Calculated properties

With r²SCAN+rVV10, we obtain for C₁₃H₁₂N₂O₃ (space group P1̄, No. 2) a Pugh ratio (K/G) of 2.15, a longitudinal wave speed cL of 3.93 km s⁻¹, a shear-wave speed cs of 2.11 km s⁻¹, an average acoustic velocity of 2.35 km s⁻¹, a θD of 338 K and a κph,min of 1.1 W/mK. With r2SCAN, we obtain for the nickel indium arsenide Ni₂InAs (space group Pbcm, No. 57) a resistivity × MFP, worst axis of 15.4 ×10⁻¹⁶ Ω m². Calculations on the sodium ytterbium chromium oxide Na₃Yb₂CrO₆ (space group C2/m, No. 12) with r²SCAN+U yield a separation of the two highest valence bands in the VBM spin channel of 0.00 eV. Calculations on AlCrF5 (space group Immm) with r²SCAN+U yield a magnetization of 0.56 T.